DFT results

Formula & Case & Theory & Remark & Average tail tilt angle from the surface normal [°] \\
\hline
pristine (0001) face of the α polymorph of Al2O3 & ordered monolayer of the carboxylic acid C5H10O2 (R-COOH → RCOO* + H*, R = butyl, H* on a surface anion), 3.41 molecules per nm², 2 per cell & rev-vdW-DF2 & this kind of calculation missed its lab check; such tilts were far too large & 62 \\
hydroxylated rutile SnO2(110), with 4.7 terminal OH and 4.7 bridging OH per nm² & ordered monolayer of the aminosilane C10H17NSi (O-H* + R-SiMe2(NMe2) → O-SiMe2R* + HNMe2, R = phenyl), 3.11 molecules per nm², 2 per cell & rev-vdW-DF2 & this kind of calculation missed its lab check; sensitive to the slab's thickness; such tilts were far too large & 31 \\
bare RuO2(110) & ordered monolayer of the carboxylic acid C5H10O2 (R-COOH → RCOO* + H*, R = butyl, H* on a surface anion), 3.4 molecules per nm², 2 per cell & rev-vdW-DF2 & this kind of calculation missed its lab check; r2SCAN+rVV10's magnetism here may be an artefact; such tilts were far too large; without spin, though the layer may be magnetic & 75 \\
bare ZnO(10-10) in the wurtzite structure & ordered monolayer of the sulfonic acid C8H18O3S (R-SO3H → RSO3* + H*, R = octyl, H* on a surface anion), 2.39 molecules per nm², 2 per cell & rev-vdW-DF2 & this kind of calculation missed its lab check; such tilts were far too large & 61.5 \\